Simulation summary

isolated Be⁰–Ba⁰ atom pair, lowest-energy state found, with respect to the isolated atoms; scalar-relativistic r²SCAN (remark: not checked against measurements); interaction energy (2.6 Å apart): -0.222 eV
w-Al₀.₆₇Sc₀.₃₃N:In with In at 4.17% of cation sites, fully relaxed, single Al₃₀Sc₁₆In₂N₄₈ SQS, single domain; LDA (remark: not checked against measurements); piezoelectric constant e33: 2.79 C/m²; piezoelectric constant e31: -0.81 C/m²; piezoelectric constant e15: -0.27 C/m²; piezoelectric constant e31,f of a clamped film: -2.89 C/m²
single B atom adsorbed on a suspended 2H-MoS₂ monolayer; r²SCAN+rVV10 + spin-orbit coupling (remark: such values missed their lab check); transition level above valence band (+2/+1): -0.51 eV; transition level below conduction band (+2/+1): 2.23 eV; transition level relative to the vacuum level (+2/+1): -6.63 eV
the reaction [CH3][N]1[Si]2[N]([CH3])[C]12[CH3]* → cyclo[C(CH3)N(CH3)SiN(CH3)]* on Ru(10-11); r²SCAN+rVV10//rev-vdW-DF2 (remark: the same calculation in rev-vdW-DF2 missed its lab check; a bond is so stretched that an adsorbate may be little more than its pieces; the barrier may be far too high, as the path may not begin at the reactant's lowest pose; further bonds break past the saddle); activation barrier from the adsorbed reactant: 0.64 eV
monoclinic HfO₂ [P2₁/c], V(O)–Mg(Hf) pair, charge +1, spin 1/2, on the O site with 3 Hf at a mean 2.08 Å, about C1 symmetry, nucleus: Hf with 7 O at 2.04 to 2.28 Å, 2.28 Å from the atom with the most spin; HSE06 (remark: this charge is never the stable one; the isotropic part lacks core polarization); principal ¹⁷⁷Hf hyperfine value (smallest in size): -15.3 MHz; principal ¹⁷⁷Hf hyperfine value (middle in size): -15.6 MHz; principal ¹⁷⁷Hf hyperfine value (largest in size): -16.1 MHz
β-ZrF₄(100) with one extra ZrF₄ unit, ligand transfer F* + SiCl2(CH3)2 → Cl* + SiFCl(CH3)2, which hands Cl to the added Zr atom (originally bonded to 6 F), cell area 1.54 nm²; r²SCAN+rVV10 (remark: not checked against measurements); adsorption energy before reaction (negative if bound): -0.68 eV; reaction energy (from the separated reactants to the separated products): -0.02 eV; reaction energy (from the separated reactants to the adsorbed products, before desorption): -0.93 eV; desorption energy of the gaseous product: 0.91 eV; reaction energy (from the separated reactants to the separated products, in the surface's lowest form found): -0.20 eV
a-In–Ga–Zn–O with cation ratio In:Ga:Zn = 3:2:1, In atom (neighbours O at 2.15, 2.18, 2.24, 2.24, 2.24 and 2.27 Å; nearest metal Ga at 3.16 Å; 5.03 Å from the defect) at an O vacancy holding one H (charge 0; as H on metal; the missing O was bonded to 1 In, 2 Ga and 1 Zn; nearest metals In at 1.8 Å, Ga at 2.0 Å, Zn at 2.2 Å, Ga at 2.5 Å and Ga at 3.5 Å); HSE06 on r²SCAN geometries (remark: a learned potential made the glass; it may ionize in a larger cell; this form is never the stable one in HSE06); net s spin on the atom (in its PAW sphere): 0.003 electrons; net p spin on the atom (in its PAW sphere): 0.002 electrons; net d spin on the atom (in its PAW sphere): 0.001 electrons
isolated Br⁰–Sn⁰ atom pair, lowest-energy electronic solution found, interaction potential in units of the bare nucleus–nucleus Coulomb energy; scalar-relativistic r²SCAN (remark: not checked against measurements); screening function (0.3 Å apart): 0.124; screening function (0.35 Å apart): 0.0983; screening function (0.4 Å apart): 0.0793; screening function (0.45 Å apart): 0.0628; screening function (0.5 Å apart): 0.0505; screening function (0.6 Å apart): 0.0344
bare W(110), reaction Ru(EtCp)2 → C14H17Ru* + H* (by C-H scission; Ru(EtCp)2 = bis(ethylcyclopentadienyl)ruthenium) at a full inhibitor layer of (dimethylamino)trimethylsilane (bound by SiMe3(NMe2) → SiC5H14N* + ½ H2; 2.0 per nm²), 1.48 nm² cell; r²SCAN+rVV10 (remark: not checked against measurements; the inhibitors move aside, over an unknown barrier); transition-state energy (relative to the separated reactants): 0.89 eV; activation barrier (from the adsorbed state): 1.54 eV; shift of the transition-state energy by the inhibitor (inhibited less uninhibited surface, each at its best site): 4.91 eV; reaction energy (from the separated reactants to the adsorbed products): -0.66 eV
the C54 TiSi2(001) / 7 atomic planes of Ta-terminated rock-salt TaN(111) / C54 TiSi2(001) junction, listed from the bottom up, matched at 3:7:3 surface cells, strained by up to 0.4%, each crystal's close-packed rows turned from the last one's by 18° then 18°, with a the shortest axis and c the longest; r²SCAN + Landauer transport (remark: this method missed its lab check on sharp joins of pure metals; an idealized interface; a lower structure may exist); specific resistance: 3.91 fΩ m²; mean electron reflection probability: 67.9 %; Landauer conductance per area: 0.1734 ×10¹⁵ S/m²
an O vacancy with added H near the interface of SiO2 on the polar faces of GaN, 0.7 Å into the amorphous SiO2 from interface 1, the Ga face, (0001), of GaN against SiO2; HISS (remark: one site in one model; includes a wider rearrangement of the stack; not checked against measurements); binding energy (positive if bound) relative to a free H atom (charge -1 before and after): 3.46 eV; binding energy (positive if bound) relative to a free H atom (Fermi level at the CBM of GaN): 3.46 eV
calcium fluoride (CaF₂) [Fm3̄m], V(Ca)–Cu(Ca) pair, at the lowest point of the migration energy curve; HSE06 (remark: a rival form or path lies close; not checked against measurements); relaxation volume (charge -2, Fermi level at the valence band top): 14.1 Å³; relaxation volume (charge -2, Fermi level at the conduction band bottom): -10.3 Å³
gaseous TaF4(NHMe)⁻, doublet, anion of: tetrafluoro(methylamido)tantalum; ωB97X-D3(BJ); largest F-Ta-N angle: 112 degrees
gas-phase dissociation Ga(CH2SiMe3)Cl2 → Ga(CH2SiMe3)Cl + Cl; B2GP-PLYP-D3(BJ)//ωB97X-D3(BJ) (remark: not checked against measurements); bond dissociation energy at 0 K: 4.35 eV
amorphous InGaZnO₄, O atom (bonded to 3 In; 2.70 Å from the defect) at interstitial H (charge -1; as a hydroxyl; nearest metals Zn at 2.4 Å, Ga at 2.4 Å, Zn at 2.7 Å, In at 3.1 Å and In at 3.3 Å); r2SCAN (remark: not checked against measurements; a learned potential made the glass; metals trap two of the electrons, and in HSE06 such forms are almost never as stable as charge +1; includes a lasting rearrangement of the glass; without the cell's charged background, about 0.2 eV higher per unit of positive charge; with the core hole its sign may differ); initial-state O 1s binding-energy shift (relative to its element's mean in the defect-free film): -0.23 eV; initial-state O 1s binding-energy shift (relative to the same atom without the defect): 0.20 eV
transition state of the gas-phase reaction Hf(CH3)2Cp2 + SiF(OH)(OSiH3)2 → Hf(OSiF(OSiH3)2)(CH3)2Cp + CpH, singlet path; second reactant: a molecular model of a silanol beside a fluoride; surface modeled: silica; ωB97X-D3(BJ); magnitude of the imaginary frequency: 1224 cm-1; total Hirshfeld charge on the first reactant's atoms: 0.09 e
gas-phase conversion of GeCl₄ to GeCl₃SiH₃ via silylation by SiH₄ with release of HCl; CCSD(T)//ωB97X-D3(BJ) (remark: not checked against measurements; its basis overbinds saddles with such heavy atoms, so the barrier is probably too low); activation enthalpy at 298 K (from separated reactants, singlet path): 248.1 kJ/mol
a-In–Ga–Zn–O with cation ratio In:Ga:Zn = 5:1:3, Zn atom (bonded to 4 O and 1 H; to 4 O without the defect; 1.86 Å from the defect) at interstitial H (charge -1; as H on metal; nearest metals In at 1.8 Å, Zn at 1.9 Å, In at 2.7 Å, Zn at 2.8 Å and Zn at 3.6 Å); LAK on r²SCAN geometries (remark: such values missed their lab check; a learned potential made the glass; usually not the lowest form at this charge); quadrupole coupling C_Q of ⁶⁷Zn: -10.9 MHz
TaC [Fm-3m], (110) surface, 15.8 Å slab, relaxed in the 1×1 cell, cut between atomic planes 1.58 Å apart, with Ta and C outermost on both sides, for the Ta atom 1.47 Å below the outermost atom; r2SCAN (remark: may depend on the slab's thickness; r2SCAN probably overstates the clean faces' magnetism); outward displacement from the bulk site: 0.12 Å; lateral displacement from the bulk site: 0.00 Å; Bader charge: 1.95 e; shortest Ta-C distance: 2.158 Å
a Si dangling bond (backed by three C) with added H near the interface of SiO2 on 4H-SiC(11-20), 0.8 Å into the 4H-SiC from interface 2; r2SCAN (remark: one site in one model; a lower structure may be missing; the same calculation in HSE06 missed its lab check); passivation reaction energy (negative if exothermic) exchanging atoms with H2 molecules (Fermi level at mid-gap of 4H-SiC): -1.36 eV
amorphous Al₂O₃ with 7.2×10¹⁴ OH/cm², reaction [C4H9O3P]H* + Mo(NtBu)2(NMe2)2 → [C4H9O3P]Mo(NtBu)2(NMe2)* + HNMe2 (Mo(NtBu)2(NMe2)2 = bis(tert-butylimido)bis(dimethylamido)molybdenum) at a full inhibitor layer of butylphosphonic acid (bound by BuPO3H2 + OH* → PC4H10O3* + H2O; 5.4 per nm²), 1.11 nm² slab cell, gas phase at 10 Pa; transition-state theory on HSE06-D3(BJ)//r²SCAN+rVV10 (remark: not checked against measurements; crowded by its periodic images; one patch of a glass that a learned potential made; the reference layer relaxed to a lower form; the slab has a lower form; with estimated vibrations); Arrhenius activation energy of the reaction from the adsorbed state (250 °C): 1.29 eV; log10 of the rate constant of the reaction from the adsorbed state in s⁻¹ (250 °C): 0.1
polar orthorhombic Hf₀.₅Zr₀.₅O₂ (space group 29) with cation-site Gd at 6.25% and compensating O vacancies on 1.56% of the O sublattice, epitaxially strained to the (001) plane of the polar phase at -2% biaxial strain, in its own lowest-energy orientation, single Hf₁₅Zr₁₅Gd₂O₆₃ SQS; HSE06 on r²SCAN+rVV10 geometries (remark: not checked against measurements; 4f levels left out); calculated band gap (counting any defect levels): 4.92 eV
an isolated pair of neutral Ar and Tc atoms, lowest electronic state found, spin-unrestricted; scalar-relativistic r²SCAN; expectation value of S² (1.2 Å apart): 3.76; expectation value of S² (1.3 Å apart): 3.77; expectation value of S² (1.4 Å apart): 3.77; expectation value of S² (1.5 Å apart): 3.77; expectation value of S² (1.6 Å apart): 3.77; expectation value of S² (1.8 Å apart): 3.77
SiC [P63mc], C vacancy at the Si core of the basal 30° Shockley partial, 4H polytype, Burgers vector 1/3⟨1-100⟩, line along ⟨11-20⟩, glide plane (0001), core structure: glide set, with its core atoms paired along the line, one defect per 12.3 Å of line; HSE06 on r²SCAN geometries (remark: not checked against measurements); transition level above the bulk valence band (+1/0, in the bulk): 1.73 eV; transition level above the bulk valence band (0/-1, in the bulk): 2.73 eV; transition level above the bulk valence band (-1/-2, in the bulk): 2.74 eV